Computed values

Q: What does r2SCAN meta-GGA give for B2 ScCu?
A: The density is 5.32 g cm⁻³, the cohesive energy per atom is 4.23 eV atom⁻¹ and the electronic density of states at the Fermi level N(EF) is 0.62 per eV per atom.

Q: What does HSE06 hybrid DFT give for potassium mercury bromide (KHgBr) [P4/nmm]?
A: The heat of formation is -1.12 eV atom⁻¹.

Task: estimate the r2SCAN meta-GGA result for yttrium copper silicide (YCuSi) [P63/mmc].
Answer: density 5.37 g cm⁻³, energy above the lowest-energy combination of other phases -82 meV/atom, cohesive energy per atom 4.96 eV atom⁻¹ and electronic density of states at the Fermi level N(EF) 0.41 per eV per atom

Task: estimate the r2SCAN meta-GGA result for ruthenium molybdenum selenide (RuMo2Se4) [P-1].
Answer: heat of formation -0.68 eV atom⁻¹